Simulation summary

Calculations on the complex formed by a Li-for-Ga substitution and a Sc-for-Ga substitution in hexagonal gallium(III) nitride (charge -1, spin 1/2, about C1 symmetry, nucleus: Ga with 4 N at 1.93 to 1.95 Å, 1.94 Å from the atom with the most spin, the lower in isotropic coupling's size of 2 such) with r²SCAN on HSE06 geometries yield a ⁶⁹Ga quadrupole coupling constant of 12.7 MHz and a net spin within the atom's Voronoi cell of -0.007 electrons.